DFT-r2SCAN predicts that an O atom (bonded to 2 Ga and 1 Zn; 2.75 Å from the defect) at an O vacancy holding two H (charge 0; as two H on metals; the missing O was bonded to 2 In and 2 Ga; nearest metals Ga at 1.8 Å, In at 2.1 Å, Ga at 2.4 Å, In at 2.5 Å and In at 3.6 Å) in amorphous InGaZnO4 generated with a cooling rate of 270 K/ps (remark: not checked against measurements; a learned potential made the glass; with the core hole its sign may differ) has an O 1s binding energy shift without final-state effects, relative to the O average in the defect-free film of 0.14 eV and an O 1s binding energy shift in the initial-state approximation, relative to the same atom without the defect of 0.07 eV.

DFT-r2SCAN gives an O atom (neighbours Zn at 2.01 Å (which has 4 O), In at 2.15 Å (5 O), In at 2.16 Å (6 O), Zn at 2.18 Å (5 O)) in a-InGaZnO (In:Ga:Zn = 1:1:4) (defect-free, quenched sample 2) (remark: not checked against measurements; a learned potential made the glass) an O 1s binding energy shift without final-state effects, relative to the O average in the defect-free film of -0.37 eV.

DFT-r2SCAN gives an O atom (bonded to 2 In and 1 Ga; 2.78 Å from the defect) at interstitial H (charge +1; as a hydroxyl; nearest metals In at 2.7 Å, In at 2.8 Å, In at 2.8 Å, Ga at 3.0 Å and In at 3.2 Å) in amorphous InGaO_x (In/Ga = 3/1) (remark: not checked against measurements; a learned potential made the glass; includes a lasting rearrangement of the glass; without the cell's charged background, about 0.2 eV higher per unit of positive charge; with the core hole its sign may differ) an O 1s binding energy shift without final-state effects, relative to the O average in the defect-free film of -0.28 eV and an O 1s binding energy shift in the initial-state approximation, relative to the same atom without the defect of -0.28 eV.

DFT-r2SCAN gives an O atom (bonded to 3 Ga and 1 Zn; to 2 Ga and 2 Zn without the defect; 3.07 Å from the defect) at interstitial H (charge -1; as H on metal; nearest metals Zn at 1.6 Å, Zn at 1.6 Å, Zn at 2.6 Å, Zn at 2.8 Å and Zn at 3.5 Å) in amorphous Ga-Zn oxide (Ga:Zn = 1:2) (remark: not checked against measurements; a learned potential made the glass; usually not the lowest form at this charge; includes a lasting rearrangement of the glass; without the cell's charged background, about 0.2 eV higher per unit of positive charge; with the core hole its sign may differ) an O 1s binding energy shift without final-state effects, relative to the O average in the defect-free film of -0.17 eV and an O 1s binding energy shift in the initial-state approximation, relative to the same atom without the defect of -0.17 eV.

DFT-r2SCAN predicts that an O atom (bonded to 2 In and 1 Ga; 3.04 Å from the defect) at an O vacancy holding one H (charge -1; as H on metal; the missing O was bonded to 2 In and 2 Zn; nearest metals Zn at 2.0 Å, In at 2.3 Å, In at 2.4 Å, Ga at 2.5 Å and Zn at 2.6 Å) in a-InGaZnO (In:Ga:Zn = 3:1:1) (remark: not checked against measurements; a learned potential made the glass; it may ionize in a larger cell; metals trap two of the electrons, and in HSE06 such forms are almost never as stable as charge +1; without the cell's charged background, about 0.2 eV higher per unit of positive charge; with the core hole its sign may differ) has an O 1s binding energy shift without final-state effects, relative to the O average in the defect-free film of -0.06 eV and an O 1s binding energy shift in the initial-state approximation, relative to the same atom without the defect of 0.15 eV.

DFT-r2SCAN predicts that an O atom (bonded to 1 In and 3 Zn; 3.37 Å from the defect) at interstitial H (charge -1; as H on metal; nearest metals Zn at 1.7 Å, Zn at 1.7 Å, Zn at 2.9 Å, In at 2.9 Å and Zn at 3.1 Å) in amorphous In-Zn oxide (In:Zn = 1:3) (remark: not checked against measurements; a learned potential made the glass; usually not the lowest form at this charge; without the cell's charged background, about 0.2 eV higher per unit of positive charge; with the core hole its sign may differ) has an O 1s binding energy shift without final-state effects, relative to the O average in the defect-free film of 0.04 eV and an O 1s binding energy shift in the initial-state approximation, relative to the same atom without the defect of 0.00 eV.

DFT-r2SCAN gives an O atom (bonded to 2 Ga and 1 Zn; 2.48 Å from the defect) at an O vacancy (charge +2; the missing O was bonded to 2 In and 1 Ga; nearest metals In at 2.3 Å, In at 2.3 Å, Ga at 2.4 Å, Zn at 2.6 Å and Zn at 3.4 Å) in a-InGaZnO (In:Ga:Zn = 4:2:3) (remark: not checked against measurements; a learned potential made the glass; without the cell's charged background, about 0.2 eV higher per unit of positive charge; with the core hole its sign may differ) an O 1s binding energy shift without final-state effects, relative to the O average in the defect-free film of 0.23 eV and an O 1s binding energy shift in the initial-state approximation, relative to the same atom without the defect of 0.38 eV.

DFT-r2SCAN gives an O atom (bonded to 1 In and 3 Zn; to 2 In and 2 Zn without the defect; 3.06 Å from the defect) at an O vacancy holding one H (charge +1; as H on metal; the missing O was bonded to 1 In and 3 Zn; nearest metals Zn at 1.9 Å, Zn at 2.0 Å, Zn at 2.2 Å, In at 2.4 Å and Zn at 3.0 Å) in amorphous InZnO_x (In/Zn = 1/1) (remark: not checked against measurements; a learned potential made the glass; without the cell's charged background, about 0.2 eV higher per unit of positive charge; with the core hole its sign may differ) an O 1s binding energy shift without final-state effects, relative to the O average in the defect-free film of 0.27 eV and an O 1s binding energy shift in the initial-state approximation, relative to the same atom without the defect of 0.31 eV.

DFT-r2SCAN predicts that an O atom (bonded to 3 In and 1 Ga; 2.57 Å from the defect) at interstitial H (charge -1; as H on metal; nearest metals In at 1.9 Å, In at 1.9 Å, Ga at 2.5 Å, Ga at 2.6 Å and In at 3.2 Å) in amorphous InGaO_x (In/Ga = 2/1) (remark: not checked against measurements; a learned potential made the glass; usually not the lowest form at this charge; includes a lasting rearrangement of the glass; without the cell's charged background, about 0.2 eV higher per unit of positive charge; with the core hole its sign may differ) has an O 1s binding energy shift without final-state effects, relative to the O average in the defect-free film of -0.04 eV and an O 1s binding energy shift in the initial-state approximation, relative to the same atom without the defect of -0.32 eV.

DFT-r2SCAN predicts that an O atom (bonded to 1 In, 1 Ga and 1 Zn; 1.81 Å from the defect) at interstitial H (charge -1; as a hydroxyl; nearest metals Zn at 2.4 Å, Zn at 2.4 Å, Zn at 2.6 Å, In at 2.9 Å and In at 3.0 Å) in a-InGaZnO (In:Ga:Zn = 2:1:2) (remark: not checked against measurements; a learned potential made the glass; it may ionize in a larger cell; metals trap two of the electrons, and in HSE06 such forms are almost never as stable as charge +1; includes a lasting rearrangement of the glass; without the cell's charged background, about 0.2 eV higher per unit of positive charge; with the core hole its sign may differ) has an O 1s binding energy shift without final-state effects, relative to the O average in the defect-free film of -0.07 eV and an O 1s binding energy shift in the initial-state approximation, relative to the same atom without the defect of 0.13 eV.

DFT-r2SCAN predicts that an O atom (bonded to 2 In and 1 Ga; to 3 In and 1 Ga without the defect; 3.09 Å from the defect) at an O vacancy (charge +2; the missing O was bonded to 3 In and 1 Zn; nearest metals In at 2.4 Å, In at 2.6 Å, Zn at 2.6 Å, In at 2.7 Å and In at 3.3 Å) in a-InGaZnO (In:Ga:Zn = 4:1:1) (remark: not checked against measurements; a learned potential made the glass; without the cell's charged background, about 0.2 eV higher per unit of positive charge; with the core hole its sign may differ) has an O 1s binding energy shift without final-state effects, relative to the O average in the defect-free film of -0.14 eV and an O 1s binding energy shift in the initial-state approximation, relative to the same atom without the defect of 0.32 eV.

DFT-r2SCAN predicts that an O atom (bonded to 1 In and 2 Ga; 3.03 Å from the defect) at an O vacancy holding one H (charge -1; as H on metal; the missing O was bonded to 2 Ga and 1 Zn; nearest metals Ga at 1.6 Å, Zn at 2.0 Å, In at 3.0 Å, Zn at 3.2 Å and Zn at 3.4 Å) in a-InGaZnO (In:Ga:Zn = 1:1:2) (remark: not checked against measurements; a learned potential made the glass; it may ionize in a larger cell; metals trap two of the electrons, and in HSE06 such forms are almost never as stable as charge +1; includes a lasting rearrangement of the glass; without the cell's charged background, about 0.2 eV higher per unit of positive charge; with the core hole its sign may differ) has an O 1s binding energy shift without final-state effects, relative to the O average in the defect-free film of 0.10 eV and an O 1s binding energy shift in the initial-state approximation, relative to the same atom without the defect of 0.18 eV.

DFT-r2SCAN gives an O atom (bonded to 2 In and 2 Zn; 3.03 Å from the defect) at an O vacancy holding two H (charge +2; as one H on metal and a hydroxyl; the missing O was bonded to 2 In and 2 Zn; nearest metals Zn at 1.9 Å, In at 2.2 Å, In at 2.2 Å, Zn at 2.6 Å and Zn at 3.5 Å) in a-InGaZnO (In:Ga:Zn = 2:1:1) (remark: not checked against measurements; a learned potential made the glass; without the cell's charged background, about 0.2 eV higher per unit of positive charge; with the core hole its sign may differ) an O 1s binding energy shift without final-state effects, relative to the O average in the defect-free film of 0.25 eV and an O 1s binding energy shift in the initial-state approximation, relative to the same atom without the defect of 0.16 eV.

DFT-r2SCAN predicts that an O atom (bonded to 2 In and 1 Ga; 3.37 Å from the defect) at an O vacancy (charge 0; the missing O was bonded to 1 In and 2 Ga; nearest metals In at 1.6 Å, Ga at 1.7 Å, Ga at 2.1 Å, Ga at 3.5 Å and Ga at 3.7 Å) in a-InGaZnO (In:Ga:Zn = 1:2:1) (remark: not checked against measurements; a learned potential made the glass; with the core hole its sign may differ) has an O 1s binding energy shift without final-state effects, relative to the O average in the defect-free film of -0.70 eV and an O 1s binding energy shift in the initial-state approximation, relative to the same atom without the defect of -0.05 eV.

DFT-r2SCAN predicts that an O atom (bonded to 1 In and 3 Zn; 3.20 Å from the defect) at an O vacancy holding one H (charge +1; as H on metal; the missing O was bonded to 4 Zn; nearest metals Zn at 1.9 Å, Zn at 2.0 Å, Zn at 2.0 Å, Zn at 2.8 Å and Zn at 3.1 Å) in amorphous InZnO_x (In/Zn = 1/5) (remark: not checked against measurements; a learned potential made the glass; without the cell's charged background, about 0.2 eV higher per unit of positive charge; with the core hole its sign may differ) has an O 1s binding energy shift without final-state effects, relative to the O average in the defect-free film of -0.06 eV and an O 1s binding energy shift in the initial-state approximation, relative to the same atom without the defect of 0.03 eV.

DFT-r2SCAN predicts that an O atom (bonded to 3 Ga; 3.52 Å from the defect) at an O vacancy (charge +2; the missing O was bonded to 2 Ga; nearest metals Ga at 2.4 Å, Ga at 2.7 Å, Ga at 3.0 Å, Ga at 3.3 Å and Ga at 3.5 Å) in Ga2O3 (amorphous) (remark: not checked against measurements; a learned potential made the glass; without the cell's charged background, about 0.2 eV higher per unit of positive charge; with the core hole its sign may differ) has an O 1s binding energy shift without final-state effects, relative to the O average in the defect-free film of 0.54 eV and an O 1s binding energy shift in the initial-state approximation, relative to the same atom without the defect of 0.05 eV.

DFT-r2SCAN predicts that an O atom (bonded to 2 Ga and 1 Zn; 2.65 Å from the defect) at interstitial H (charge -1; as a hydroxyl; nearest metals Ga at 2.6 Å, In at 2.6 Å, Ga at 2.6 Å, In at 2.7 Å and Ga at 3.1 Å) in a-InGaZnO (In:Ga:Zn = 2:2:1) (remark: not checked against measurements; a learned potential made the glass; it may ionize in a larger cell; metals trap two of the electrons, and in HSE06 such forms are almost never as stable as charge +1; without the cell's charged background, about 0.2 eV higher per unit of positive charge; with the core hole its sign may differ) has an O 1s binding energy shift without final-state effects, relative to the O average in the defect-free film of 0.48 eV and an O 1s binding energy shift in the initial-state approximation, relative to the same atom without the defect of 0.19 eV.

DFT-r2SCAN predicts that an O atom (bonded to 1 Ga and 3 Zn; 3.84 Å from the defect) at an O vacancy (charge 0; the missing O was bonded to 1 Ga and 3 Zn; nearest metals Ga at 1.6 Å, Zn at 1.8 Å, Zn at 2.5 Å, Zn at 2.7 Å and Ga at 3.6 Å) in amorphous Ga-Zn oxide (Ga:Zn = 1:1) (remark: not checked against measurements; a learned potential made the glass; with the core hole its sign may differ) has an O 1s binding energy shift without final-state effects, relative to the O average in the defect-free film of 0.45 eV and an O 1s binding energy shift in the initial-state approximation, relative to the same atom without the defect of 0.26 eV.

DFT-r2SCAN predicts that an O atom (bonded to 3 In and 1 Ga; 3.99 Å from the defect) at interstitial H (charge -1; as H on metal; nearest metals Zn at 1.7 Å, Zn at 1.8 Å, In at 2.6 Å, In at 2.9 Å and Ga at 3.0 Å) in a-InGaZnO (In:Ga:Zn = 5:1:6) (remark: not checked against measurements; a learned potential made the glass; usually not the lowest form at this charge; without the cell's charged background, about 0.2 eV higher per unit of positive charge; with the core hole its sign may differ) has an O 1s binding energy shift without final-state effects, relative to the O average in the defect-free film of 0.01 eV and an O 1s binding energy shift in the initial-state approximation, relative to the same atom without the defect of 0.07 eV.

DFT-r2SCAN gives an O atom (bonded to 2 In and 2 Zn; 3.15 Å from the defect) at interstitial H (charge -1; as H on metal; nearest metals Zn at 1.7 Å, Zn at 1.7 Å, In at 3.0 Å, In at 3.2 Å and Ga at 3.3 Å) in a-InGaZnO (In:Ga:Zn = 3:1:2) (remark: not checked against measurements; a learned potential made the glass; the structure isn't a minimum in HSE06; usually not the lowest form at this charge; includes a lasting rearrangement of the glass; without the cell's charged background, about 0.2 eV higher per unit of positive charge; with the core hole its sign may differ) an O 1s binding energy shift without final-state effects, relative to the O average in the defect-free film of 0.02 eV and an O 1s binding energy shift in the initial-state approximation, relative to the same atom without the defect of -0.04 eV.

DFT-r2SCAN gives an O atom (bonded to 4 Zn; 2.71 Å from the defect) at an O vacancy holding one H (charge -1; as H on metal; the missing O was bonded to 2 Ga and 2 Zn; nearest metals Ga at 1.8 Å, Ga at 2.2 Å, Zn at 2.4 Å, Zn at 2.6 Å and Zn at 2.9 Å) in a-InGaZnO (In:Ga:Zn = 1:3:6) (remark: not checked against measurements; a learned potential made the glass; metals trap two of the electrons, and in HSE06 such forms are almost never as stable as charge +1; without the cell's charged background, about 0.2 eV higher per unit of positive charge; with the core hole its sign may differ) an O 1s binding energy shift without final-state effects, relative to the O average in the defect-free film of 0.12 eV and an O 1s binding energy shift in the initial-state approximation, relative to the same atom without the defect of 0.09 eV.

DFT-r2SCAN gives an O atom (bonded to 2 Ga and 1 Zn; 3.09 Å from the defect) at an O vacancy holding one H (charge +1; as H on metal; the missing O was bonded to 3 Ga; nearest metals Ga at 1.7 Å, Ga at 1.9 Å, Ga at 2.0 Å, Zn at 3.5 Å and Zn at 3.5 Å) in a-InGaZnO (In:Ga:Zn = 1:3:2) (remark: not checked against measurements; a learned potential made the glass; without the cell's charged background, about 0.2 eV higher per unit of positive charge; with the core hole its sign may differ) an O 1s binding energy shift without final-state effects, relative to the O average in the defect-free film of 0.11 eV and an O 1s binding energy shift in the initial-state approximation, relative to the same atom without the defect of -0.17 eV.

DFT-r2SCAN gives an O atom (bonded to 2 In and 1 Ga; to 2 In, 1 Ga and 1 Zn without the defect; 3.08 Å from the defect) at an O vacancy (charge 0; the missing O was bonded to 3 In; nearest metals In at 2.0 Å, In at 2.1 Å, In at 2.3 Å, In at 2.9 Å and Zn at 3.2 Å) in amorphous In-Ga-Zn oxide (In:Ga:Zn = 10:1:1) (remark: not checked against measurements; a learned potential made the glass; it may ionize in a larger cell; with the core hole its sign may differ) an O 1s binding energy shift without final-state effects, relative to the O average in the defect-free film of -0.04 eV and an O 1s binding energy shift in the initial-state approximation, relative to the same atom without the defect of 0.19 eV.

DFT-r2SCAN predicts that an O atom (bonded to 2 In, 1 Ga and 1 Zn; 3.63 Å from the defect) at an O vacancy holding one H (charge -1; as H on metal; the missing O was bonded to 2 In and 2 Zn; nearest metals Zn at 1.9 Å, In at 1.9 Å, Zn at 2.3 Å, In at 2.6 Å and Zn at 3.7 Å) in a-InGaZnO (In:Ga:Zn = 2:1:3) (remark: not checked against measurements; a learned potential made the glass; it may ionize in a larger cell; metals trap two of the electrons, and in HSE06 such forms are almost never as stable as charge +1; without the cell's charged background, about 0.2 eV higher per unit of positive charge; with the core hole its sign may differ) has an O 1s binding energy shift without final-state effects, relative to the O average in the defect-free film of 0.01 eV and an O 1s binding energy shift in the initial-state approximation, relative to the same atom without the defect of -0.03 eV.